First-principles data

Calculations on a magnesium substitutional on boron in c-BN (charge state -1, free-carrier scattering neglected) with HSE06 (partly with r2SCAN force constants) + T-matrix and Boltzmann transport (remark: the same calculation in r2SCAN missed its lab check on dopants that give free carriers; the defect's scattering is probably a little low) yield a critical defect concentration for a 10% drop in κ_L at room temperature of 3.8e+18 per cm³ and a critical defect concentration for a 50% drop in κ_L at room temperature of 7.9e+19 per cm³. Calculations on interstitial oxygen in zinc-blende AlAs [F-43m] (charge state -2, free-carrier scattering neglected) with r2SCAN + T-matrix and Boltzmann transport (remark: this method missed its lab check on dopants that give free carriers; the defect's scattering is probably a little low) yield a critical defect concentration for a 10% drop in κ_L at room temperature of 2.7e+18 per cm³ and a critical defect concentration for a 50% drop in κ_L at room temperature of 3.7e+19 per cm³. Calculations on a germanium substitutional on magnesium in MgO [Fm-3m] (charge state q = 0) with HSE06 (partly with r2SCAN force constants) + T-matrix and Boltzmann transport (remark: the same calculation in r2SCAN missed its lab check) yield a critical defect concentration for a 10% drop in κ_L at room temperature of 3e+19 per cm³ and a critical defect concentration for a 50% drop in κ_L at room temperature of 4.8e+20 per cm³. With HSE06 (partly with r2SCAN force constants) + T-matrix and Boltzmann transport, we obtain for Ca on Al's site in alpha-Al2O3 [R-3c] (charge -1, no free-carrier scattering, averaged over directions) (remark: the same calculation in r2SCAN missed its lab check on dopants that give free carriers; the defect's scattering is probably a little low) a critical defect concentration for a 10% drop in κ_L at room temperature of 4.1e+19 per cm³ and a critical defect concentration for a 50% drop in κ_L at room temperature of 8.1e+20 per cm³. With PBEsol (partly with r2SCAN force constants) + T-matrix and Boltzmann transport, we obtain for a cobalt substitutional on aluminum in zinc-blende AlP [F-43m] (q = -1, 3 unpaired spins, without phonon-carrier scattering) (remark: the same calculation in r2SCAN missed its lab check on dopants that give free carriers; the defect's scattering is probably a little low; leaves out scattering by the defect's spin or reorientation) a critical defect concentration for a 10% drop in κ_L at room temperature of 2.4e+19 per cm³ and a critical defect concentration for a 50% drop in κ_L at room temperature of 3.3e+20 per cm³. With HSE06 (partly with r2SCAN force constants) + T-matrix and Boltzmann transport, we obtain for interstitial As in zinc-blende BP [F-43m] (charge -1, no free-carrier scattering) (remark: the same calculation in r2SCAN missed its lab check on dopants that give free carriers; from a small supercell, whose images affect the defect strongly) a critical defect concentration for a 10% drop in κ_L at room temperature of 9.2e+17 per cm³ and a critical defect concentration for a 50% drop in κ_L at room temperature of 1.9e+19 per cm³. Calculations on Mo on Al's site in wurtzite AlN [P63mc] (charge +1, 2 unpaired electrons, no free-carrier scattering, averaged over directions) with r2SCAN + T-matrix and Boltzmann transport (remark: this method missed its lab check on dopants that give free carriers; the defect's scattering is probably a little low; leaves out scattering by the defect's spin or reorientation) yield a critical defect concentration for a 10% drop in κ_L at room temperature of 2.7e+18 per cm³ and a critical defect concentration for a 50% drop in κ_L at room temperature of 5.2e+19 per cm³. With PBEsol (partly with r2SCAN force constants) + T-matrix and Boltzmann transport, we obtain for a nickel substitutional on gallium in zinc-blende GaAs [F-43m] (q = -1, 2 unpaired spins, without phonon-carrier scattering) (remark: the same calculation in r2SCAN missed its lab check on dopants that give free carriers; the defect's scattering is probably a little low; leaves out scattering by the defect's spin or reorientation; from a small supercell, whose images affect the defect strongly; sensitive to a small gap between the defect's levels) a critical defect concentration for a 10% drop in κ_L at room temperature of 3.5e+18 per cm³ and a critical defect concentration for a 50% drop in κ_L at room temperature of 9.3e+19 per cm³.